Calculated properties

RPBE//r²SCAN+rVV10 gives the reaction Si* + GeCl4(g) → [1 Ge in Si's place]* + SiCl4(g) at a top Si atom (originally bonded to 4 O) on amorphous SiO₂ with 1.4 free OH per nm² (1.45 nm² surface cell) (remark: not checked against measurements; one patch of a glass that a learned potential made; the site is in a strained three-membered ring; the surface is metastable, as it has a lower form) a reaction energy of the conversion of 1.58 eV.